Al2PSb (P-4m2), under +2.4% shear between [110] and [001] by r²SCAN+D3(BJ) -> total energy per atom referenced to zero strain 2.232 meV atom⁻¹, shearing stress 1.233 GPa
PbMgO2, isolated sheet, strained +2% along both in-plane axes by DFT (PBEsol) -> total energy per atom referenced to zero strain 8.741 meV atom⁻¹, mean in-plane 2D stress (positive = tensile) 5.487 N/m